HSE06 gives Ta5MoMn2Ga4C4 [Cm] (dopants close together) an electronic density of states near the Fermi level (within about 0.4 eV) of 0.294 states/eV per atom, a DOS spin polarization near E_F of -17.94 %, a total magnetic moment per cell of 11.48 Bohr magnetons and a highest spin moment of any atom of 2.973 Bohr magnetons.
r2SCAN predicts that a neutral hafnium antisite on the aluminum site in Hf6MoAl [C2/m] (32 atoms/cell) has an electronic density of states near the Fermi level (within about 0.4 eV) of 1.008 states/eV per atom.
r2SCAN predicts that a substitutional nitrogen impurity at the oxygen site (4-fold site) in güggenite (MgCu2O3) (1-in-24 replacement) has an electronic density of states near the Fermi level (within about 0.4 eV) of 0.321 states/eV per atom.
HISS gives CeRhP [I4_1md] an electronic density of states near the Fermi level (within about 0.4 eV) of 0.516 states/eV per atom.
rVV10 predicts that N substituting for C in Nb2CSe2 [P-3m1] (11.1% N) (remark: doubtful: the cells may differ in a second way, such as a distortion that only some of them made, so their differences needn't come from the stated change) has an electronic density of states near the Fermi level (within about 0.4 eV) of 0.270 states/eV per atom.
r2SCAN predicts that neutral interstitial nitrogen in Ta8Mo [I4/mmm] (27 atoms/cell) (remark: doubtful) has an electronic density of states near the Fermi level (within about 0.4 eV) of 0.996 states/eV per atom.
LDA gives Hg substituting for In in In [I4/mmm] (1 in 32) an electronic density of states near the Fermi level (within about 0.4 eV) of 0.427 states/eV per atom.
PBEsol predicts that Ti substituting for Pd (11-fold site) in Pd2Ge [P31m] (1 in 18) has an electronic density of states near the Fermi level (within about 0.4 eV) of 0.350 states/eV per atom.
HSE06 gives a neutral tin vacancy in Pd3Sn [I4/mmm] (32 atoms/cell) an electronic density of states near the Fermi level (within about 0.4 eV) of 0.295 states/eV per atom.
r2SCAN predicts that Sc3Ru3ZnGa8 [R3m] (mid pair) has an electronic density of states near the Fermi level (within about 0.4 eV) of 0.367 states/eV per atom.
r2SCAN+rVV10 predicts that Sn substituting for Al in MnAl12 [Im-3] (1 in 24) has an electronic density of states near the Fermi level (within about 0.4 eV) of 0.283 states/eV per atom.
vdW-DF-C09 predicts that a substitutional tantalum impurity at the niobium site (site 3 of 3) in Nb5Ru6Pt [C2/m] (1-in-10 replacement) has an electronic density of states near the Fermi level (within about 0.4 eV) of 0.764 states/eV per atom.